Compound	System	Method	Remark	Result
zero-bias MIM junction of FE Hf₀.₅Zr₀.₅O₂(001) (Pca2_1) with Mo(110) on both sides	8 cation planes, ordered alloy, coherently strained bcc Mo, abrupt single-domain, P (vs cubic fluorite) from bottom to top, O_i between cation planes 7 and 8 from the bottom, 1 per 79 Å², neutral cell	r2SCAN+rVV10	not checked against measurements; the defect may be spread over several sites	added-O formation energy with O₂ at 0 K as reference, no corrections -3.21 eV; electrons transferred from defect to bottom-electrode atoms (Bader) -0.06; Bader electron transfer from the defect to the top electrode atoms -0.47; Bader charge of the added O -1.31 e
a shorted capacitor of polar (Pca21) Hf0.5Zr0.5O2 (111) between Ru(0001) electrodes	6 cation planes thick, ordered alloy, hcp Ru strained to fit the film, abrupt single-domain model, polarization counted from cubic fluorite, polarized from bottom to top, with one added O atom just under cation plane 6 from the bottom (by its place in the cubic fluorite), one per 45 Å², neutral cell	RPBE on r2SCAN+rVV10 geometries	not checked against measurements; the added atom left the layer that it was put in	added-O formation energy with O₂ at 0 K as reference, no corrections -2.69 eV